Computed values

A N_O center in α-Ga2O3 (space group R-3c, #167) (net charge -1 e) was studied in DFT-HSE06, where its on-site force constant of N (softest direction) equals 14.2 eV/Å², its on-site force constant of N (intermediate direction) equals 25.1 eV/Å² and its on-site force constant of N (stiffest direction) equals 31.3 eV/Å². Within DFT-r2SCAN, a N_P center in zincblende GaP (space group F-43m, #216) (charge state q = 0) is found to have an on-site force constant of N (in any direction) of 12.2 eV/Å².